UCu4Au [F-43m] | r²SCAN | reflectance (450 nm) 54 % | reflectance (550 nm) 53 % | reflectance (633 nm) 47 % | reflectance (650 nm) 46 %
LiSrRhH6 [F-43m, No. 216] | r²SCAN | mean electron mass 0.54 electron masses